crystal  space group  method  plasma energy [eV]  RMS Fermi velocity [×10⁵ m/s]  interconnect figure of merit ρλ [×10⁻¹⁶ Ω m²]  smallest intraband plasma frequency [eV]  ωp,max [eV]  resistivity × MFP along the best axis [×10⁻¹⁶ Ω m²]
IrAl₃  No. 194  r²SCAN  3.45  5.52  27.6  3.36  3.60  19.7
Nb2Zn3Al3  Pmmm  r²SCAN  4.84  7.27  16.9  4.78  4.96  16.2